amorphous InGaZnO4, Ga atom (bonded to 4 O; to 5 O without the defect; 3.95 Å from the defect) at an O vacancy (charge +2; the missing O was bonded to 1 In, 1 Ga and 1 Zn; nearest metals In at 2.2 Å, Ga at 2.4 Å, Zn at 2.7 Å, Zn at 2.8 Å and In at 3.2 Å)
functional: LAK on r2SCAN geometries
remark: such values missed their lab check; a learned potential made the glass
nuclear quadrupole coupling constant C_Q of ⁷¹Ga: -13.6 MHz

a-Ga-Zn-O (cation ratio Ga:Zn = 5:1), Ga atom (neighbours O at 1.78, 1.84 and 1.85 Å; H at 1.61 Å; nearest metal Ga at 2.80 Å; 1.61 Å from the defect) at an O vacancy holding two H (charge 0; as two H on metals; the missing O was bonded to 3 Ga; nearest metals Ga at 1.6 Å, Ga at 2.0 Å, Ga at 2.1 Å, Ga at 3.5 Å and Ga at 3.5 Å)
functional: HSE06 on r2SCAN geometries
remark: such values missed their lab check; a learned potential made the glass
nuclear quadrupole coupling constant C_Q of ⁷¹Ga: -19.6 MHz
asymmetry parameter of the nuclear quadrupole interaction: 0.28

In-Ga-Zn oxide (amorphous, 2:1:2 metal atomic ratio), Ga atom (with a share of the trapped electrons; neighbours O at 1.84, 1.85, 1.86 and 1.89 Å; nearest metal Ga at 2.96 Å; 2.4 Å from the defect) at an O vacancy (charge 0; the missing O was bonded to 1 In, 1 Ga and 1 Zn; nearest metals Zn at 1.7 Å, In at 1.8 Å, Ga at 2.4 Å, Zn at 2.9 Å and In at 3.2 Å)
functional: HSE06 on r2SCAN geometries
remark: such values missed their lab check; a learned potential made the glass
nuclear quadrupole coupling constant C_Q of ⁷¹Ga: 35.5 MHz
asymmetry parameter of the nuclear quadrupole interaction: 0.33

In-Ga-Zn oxide (amorphous, 2:2:1 metal atomic ratio), Ga atom (bonded to 4 O; 2.92 Å from the defect) at interstitial H (charge -1; as a hydroxyl; nearest metals Ga at 2.3 Å, In at 2.7 Å, Ga at 2.9 Å, In at 2.9 Å and Ga at 2.9 Å)
functional: HSE06 on r2SCAN geometries
remark: such values missed their lab check; a learned potential made the glass; metals trap two of the electrons, and in HSE06 such forms are almost never as stable as charge +1
nuclear quadrupole coupling constant C_Q of ⁷¹Ga: 13.1 MHz

a-Ga₂O₃, Ga atom (bonded to 4 O at 1.83 to 1.85 Å), defect-free, quenched sample 4
functional: HSE06 on r2SCAN geometries
remark: such values missed their lab check; a learned potential made the glass
nuclear quadrupole coupling constant C_Q of ⁷¹Ga: 9.0 MHz

In-Ga-Zn oxide (amorphous, 1:3:2 metal atomic ratio), Ga atom (bonded to 5 O; to 4 O without the defect; 3.92 Å from the defect) at an O vacancy holding one H (charge -1; as H on metal; the missing O was bonded to 1 In, 1 Ga and 1 Zn; nearest metals Zn at 1.5 Å, Ga at 1.6 Å, In at 2.4 Å, Ga at 3.1 Å and Zn at 3.3 Å)
functional: HSE06 on r2SCAN geometries
remark: such values missed their lab check; a learned potential made the glass; the structure isn't a minimum in HSE06; metals trap two of the electrons, and in HSE06 such forms are almost never as stable as charge +1; the sign means little, as η is near 1
nuclear quadrupole coupling constant C_Q of ⁷¹Ga: 9.2 MHz

In-Ga-Zn oxide (amorphous, 1:2:1 metal atomic ratio), Ga atom (bonded to 4 O; to 5 O without the defect; 2.35 Å from the defect) at an O vacancy holding two H (charge 0; as two H on metals; the missing O was bonded to 1 Ga and 3 Zn; nearest metals Zn at 1.7 Å, Zn at 1.9 Å, Zn at 1.9 Å, Ga at 2.4 Å and In at 3.5 Å)
functional: LAK on r2SCAN geometries
remark: such values missed their lab check; a learned potential made the glass; includes a lasting rearrangement of the glass
nuclear quadrupole coupling constant C_Q of ⁷¹Ga: 23.0 MHz

amorphous In-Ga oxide (In:Ga = 1:5), Ga atom (bonded to 4 O; 3.25 Å from the defect) at an O vacancy holding two H (charge 0; as two H on metals; the missing O was bonded to 3 Ga; nearest metals Ga at 2.0 Å, Ga at 2.0 Å, Ga at 2.5 Å, Ga at 3.2 Å and Ga at 3.6 Å)
functional: LAK on r2SCAN geometries
remark: such values missed their lab check; a learned potential made the glass
nuclear quadrupole coupling constant C_Q of ⁷¹Ga: 13.7 MHz

a-In-Ga-O (cation ratio In:Ga = 1:1), Ga atom (bonded to 4 O; 3.52 Å from the defect) at an O vacancy holding one H (charge +1; as H on metal; the missing O was bonded to 2 In and 1 Ga; nearest metals In at 1.8 Å, In at 2.0 Å, Ga at 2.8 Å, In at 3.6 Å and Ga at 3.7 Å)
functional: LAK on r2SCAN geometries
remark: such values missed their lab check; a learned potential made the glass; includes a lasting rearrangement of the glass
nuclear quadrupole coupling constant C_Q of ⁷¹Ga: -3.9 MHz

In-Ga-Zn oxide (amorphous, 1:1:4 metal atomic ratio), Ga atom (bonded to 4 O; 3.74 Å from the defect) at interstitial H (charge -1; as H on metal; nearest metals In at 1.8 Å, Ga at 2.4 Å, Zn at 2.6 Å, Zn at 2.7 Å and Ga at 3.3 Å)
functional: LAK on r2SCAN geometries
remark: such values missed their lab check; a learned potential made the glass; usually not the lowest form at this charge
nuclear quadrupole coupling constant C_Q of ⁷¹Ga: 9.9 MHz

In-Ga-Zn oxide (amorphous, 1:1:2 metal atomic ratio), Ga atom (bonded to 5 O; 3.69 Å from the defect) at interstitial H (charge -1; as a hydroxyl; nearest metals Zn at 2.4 Å, Zn at 2.5 Å, Zn at 2.6 Å, In at 2.8 Å and Zn at 3.1 Å)
functional: r2SCAN meta-GGA
remark: such values missed their lab check; a learned potential made the glass; it may ionize in a larger cell; metals trap two of the electrons, and in HSE06 such forms are almost never as stable as charge +1
nuclear quadrupole coupling constant C_Q of ⁷¹Ga: -11.3 MHz
asymmetry parameter of the nuclear quadrupole interaction: 0.84

In-Ga-Zn oxide (amorphous, 3:1:1 metal atomic ratio), Ga atom (bonded to 4 O at 1.83 to 1.88 Å), defect-free, quenched sample 2
functional: r2SCAN meta-GGA
remark: such values missed their lab check; a learned potential made the glass
nuclear quadrupole coupling constant C_Q of ⁷¹Ga: 20.4 MHz
asymmetry parameter of the nuclear quadrupole interaction: 0.42

a-Ga-Zn-O (cation ratio Ga:Zn = 1:2), Ga atom (bonded to 4 O at 1.82 to 1.89 Å), defect-free, quenched sample 1
functional: r2SCAN with semicore states
remark: such values missed their lab check; a learned potential made the glass
nuclear quadrupole coupling constant C_Q of ⁷¹Ga: 22.9 MHz

amorphous In-Ga-Zn oxide (In:Ga:Zn = 1:4:1), Ga atom (bonded to 4 O; 2.42 Å from the defect) at interstitial H (charge -1; as a hydroxyl; nearest metals Ga at 2.4 Å, Ga at 2.5 Å, In at 2.6 Å, Ga at 2.7 Å and In at 2.9 Å)
functional: r2SCAN meta-GGA
remark: such values missed their lab check; a learned potential made the glass; metals trap two of the electrons, and in HSE06 such forms are almost never as stable as charge +1; includes a lasting rearrangement of the glass
nuclear quadrupole coupling constant C_Q of ⁷¹Ga: 11.3 MHz
asymmetry parameter of the nuclear quadrupole interaction: 0.46